Computed values

monoclinic RuP4, (001) surface plane, terminated by 2 P over P / r²SCAN / work function: 5.29 eV